First-principles data

BaPtPbF in P4/nmm by r2SCAN -> volume per atom 24.1 Å³ per atom
ReBr4 in Cmmm by r²SCAN+rVV10 -> volume per atom 28.1 Å³ per atom